DFT results

formula  space group  case  functional  net spin moment [μB/atom]
RuNbO4  Cmmm  +0.8% uniaxial strain along [100]  HSEsol  0.18
La2FeSnS6  Fm-3m, #225  -  PBEsol  0.17